According to r2SCAN+rVV10, the reaction Ge-O + HCl → Ge-Cl + H-O of one molecule with one Ge-O bond in vitreous GeO$_{2}$ (at one 1.74 Å bond picked for a low product, with the attacked Ge bonded to 4 O, and the leaving O to 2 Ge at an angle of 136° to the bond, in the product) (remark: a learned potential made the glass; the attacked bond doesn't fully break) has a separation between the Ge under attack and the departing O of 2.05 Å, a Ge–Cl distance (attacked atom to the molecule's Cl) of 2.14 Å, a d(Cl_molecule–H_transferred) of 3.59 Å and a separation between the departing oxygen and the hydrogen being transferred of 0.99 Å.